{"formula": "Sc3SeTe2", "sg": "Immm", "xc": "HISS+SOC", "electronic density of states near the Fermi level (within about 0.2 eV) [states/eV per atom]": 0.440}
{"formula": "In3Al2N4As", "sg": "R3m", "case": "-3% biaxial strain in the (10-10) plane, other dimensions held", "xc": "PET-OMat-S (machine-learned potential)", "remark": "without LO-TO splitting", "highest-frequency Γ mode without LO–TO splitting [cm^-1]": 779}
{"formula": "TiGaB", "sg": "P-6m2", "case": "+1% biaxial strain in the (0001) plane, other dimensions held", "xc": "HSE06 hybrid DFT", "remark": "without LO-TO splitting", "highest-frequency Γ mode without LO–TO splitting [cm^-1]": 616}
{"formula": "CdCuOS", "sg": "P4/nmm", "case": "-1.5% biaxial strain in the (100) plane", "xc": "r²SCAN+SOC", "electronic density of states near the Fermi level (within about 0.2 eV) [states/eV per atom]": 0.247, "mean biaxial stress (tension positive) [GPa]": -1.589}
{"formula": "MgAlPSe", "sg": "R3m", "xc": "HSE06 hybrid DFT", "lowest optical phonon frequency at Γ (imaginary shown as negative) [cm^-1]": 79.55}
{"formula": "fluorite-type PtSn2", "sg": "Fm-3m", "xc": "HSE06 hybrid DFT", "remark": "doubtful", "electronic density of states near the Fermi level (within about 0.4 eV) [states/eV per atom]": 0.258}
{"formula": "MoSi", "sg": "P4/nmm", "xc": "DFT (PBEsol)", "remark": "doubtful", "average band velocity magnitude at EF [10⁵ m/s]": 4.283}
{"formula": "Ba3GeS3O2", "sg": "Cmm2", "xc": "MACE-MPA-0 (machine-learned potential)", "remark": "doubtful: the cell and its end members may not have kept one structure", "mixing energy relative to Ba3GeO5 and Ba3GeS5 in the P-43m structure [meV per atom]": 21.96}